Simulation summary

* Ga4Ru4La3 (I-43m, no. 217): r2SCAN PDOS(E_F) of lanthanum 5d orbitals per eV per atom of La 0.76, PDOS(E_F) of lanthanum 4f orbitals per eV per atom of La 0.11, PDOS(E_F) of ruthenium 4d orbitals per eV per atom of Ru 0.70, PDOS(E_F) of gallium 4s orbitals per eV per atom of Ga 0.039, PDOS(E_F) of gallium 4p orbitals per eV per atom of Ga 0.43
* C9H8F7NSi (P-1, no. 2): r2SCAN+rVV10 2p orbital population per C atom (occupied states) 2.5, occupied C 2p band centre relative to the VBM -5.76 eV, 2p orbital population per F atom (occupied states) 5.2, occupied F 2p band centre relative to the VBM -6.88 eV